DFT results

Calculations on Mg3CdIr4Rh4Al4 (space group P-43m) with r2SCAN meta-GGA yield a volume of 14.1 Å³/atom.
With r2SCAN meta-GGA, we obtain for the (001) facet of CrLaS3 (space group Pnma, orthorhombic) (13.0 Å thick) an electron affinity of 4.10 eV.
Calculations on PtTa8 (space group Fmmm, orthorhombic) with DFT (PBEsol) yield a density of states within about 0.2 eV of the Fermi level of 0.860 states/eV per atom, a shear modulus (Hill average) of 72.80 GPa, a Young's modulus (Hill average) of 196.8 GPa, a Poisson's ratio (Hill average) of 0.352, a longitudinal speed of sound in a polycrystal of 4.256 km/s and a transverse speed of sound in a polycrystal of 2.035 km/s.
Calculations on a 2D sheet of Br6Ca2Hg (space group C2/m, monoclinic) (2 layers thick) with r2SCAN+D3(BJ)-ATM yield a mean electron effective mass of 0.59 m_e.